PBEsol gives Cu3SbTe3S [No. 160] a density of states within about 0.4 eV of the Fermi energy of 0.503 states/eV per atom, a polycrystalline shear modulus in the Voigt-Reuss-Hill approximation of 13.63 GPa, a Young's modulus E in the Hill approximation of 38.07 GPa, a maximum zone-centre vibrational frequency of the computational cell of 298.4 cm⁻¹, an enthalpy of mixing ΔH_mix from the P-43m end members Cu3SbS4 and Cu3SbTe4 of 24.76 meV/atom and a polycrystalline Poisson's ratio ν (Hill average) of 0.397. rVV10 gives Nb3MoS8 [R3m] (+3% biaxial strain in the (0001) plane, other dimensions held) a density of states within about 0.4 eV of the Fermi energy of 0.718 states/eV per atom, a strain energy per atom of 24.35 meV/atom and an average of the two in-plane principal stresses (tension taken as positive) of 6.232 GPa.